First-principles data

When GaIn6N2As5 [R3m, #160] is calculated with r2SCAN meta-GGA, the density is 5.735 g/cm³, the mean distance to the nearest neighbour is 2.419 Å, the lattice constant a is 4.065 Å, the lattice constant c is 70.47 Å and the mean distance from the N site to its 4 nearest neighbours is 2.338 Å.
We ran r2SCAN+D3(BJ) on Nb4S7Se [Cm, #8] and found that its density is 4.684 g/cm³, its mean distance to the nearest neighbour is 2.477 Å, its lattice constant a is 25.24 Å, its lattice constant b is 3.350 Å, its lattice constant c is 5.808 Å and its β of the conventional cell is 103.0 °.
We ran rVV10 on GeSbS3 [R3m] and found that its density is 4.246 g/cm³, its mean distance to the nearest neighbour is 2.653 Å, its lattice constant a is 3.821 Å, its lattice constant c is 26.97 Å and its mean distance from the S site to its first shell of neighbours is 2.733 Å.
When Zr2AuC [P63/mmc] is calculated with r2SCAN meta-GGA, the density is 9.560 g/cm³, the mean distance to the nearest neighbour is 2.477 Å, the lattice constant a is 3.347 Å, the lattice constant c is 14.02 Å and the mean distance from the Zr site to its 3 nearest neighbours is 2.324 Å.
When SiGe3Te4I4 [P1] is calculated with r2SCAN+D3(BJ), the density is 4.793 g/cm³, the mean distance to the nearest neighbour is 2.496 Å, the lattice constant a is 7.800 Å, the lattice constant b is 7.978 Å, the lattice constant c is 8.099 Å and the mean distance from Si to its 4 nearest neighbours is 2.472 Å.
When AuAg3TeSe [R3, #146] is calculated with r2SCAN meta-GGA, the density is 8.371 g/cm³, the mean distance to the nearest neighbour is 2.635 Å, the mean distance from Se to its 7 nearest neighbours is 2.845 Å and the mean distance from Te to its 7 nearest neighbours is 2.872 Å.
When AgLiO [Cmmm, #65] is calculated with r2SCAN meta-GGA, the density is 5.987 g/cm³, the mean distance to the nearest neighbour is 1.980 Å, the lattice constant a is 6.075 Å, the lattice constant b is 7.918 Å, the lattice constant c is 3.017 Å and the mean distance from Li to its 3 nearest neighbours is 1.896 Å.
When K2SICl3Br2 [Fmm2, #42] is calculated with r2SCAN meta-GGA, the density is 3.079 g/cm³, the mean distance to the nearest neighbour is 2.696 Å, the lattice constant a is 10.08 Å, the lattice constant b is 10.41 Å, the lattice constant c is 10.35 Å and the mean distance from the K site to its 12 nearest neighbours is 3.637 Å.